LiVCl4 (P-1), at 300 K by r²SCAN+U+rVV10 => percentage ratio of third-order to harmonic forces under classical thermal sampling 21, percentage of the inverse lifetime of heat-carrying phonons due to four-phonon collisions 9, percent of lattice heat conduction due to interband phonon tunneling 6
MgGa2Te3Se (P1) by r²SCAN and r²SCAN+rVV10 => RI for light linearly polarised in the direction θ = 71° (from z), φ = −61° (from x) 2.654, RI for light linearly polarised in the direction θ = 85° (from z), φ = 30° (from x) 2.702, RI for light linearly polarised in the direction θ = 20° (from z), φ = 134° (from x) 2.766
Ca2GaRhO5 (Cmc21, #36) by DFT-r2SCAN => powder d_eff 2.24 pm/V, max. d_SHG (all polarizations parallel) 3.39 pm/V, Miller δ 0.036 pm/V
FeTiTe (F-43m), at 300 K by DFT-r2SCAN => percentage ratio of third-order to harmonic forces under classical thermal sampling 13, percentage of the inverse lifetime of heat-carrying phonons due to four-phonon collisions 3, percent of lattice heat conduction due to interband phonon tunneling 0.00